{"formula": "FePd₂Cu", "sg": "P4/mmm, #123", "case": "uniaxial [001] strain of -0.75%", "xc": "rev-vdW-DF2", "electronic density of states near the Fermi level (within about 0.2 eV) [states/eV per atom]": 0.702, "Fermi velocity averaged over the Fermi surface [10⁵ m/s]": 4.272, "DOS spin polarization near EF [%]": -55.41, "maximum local spin moment [μ_B]": 2.958, "strain-induced change in total energy [meV atom⁻¹]": 0.194, "axial stress under uniaxial loading (tensile positive) [GPa]": -0.477}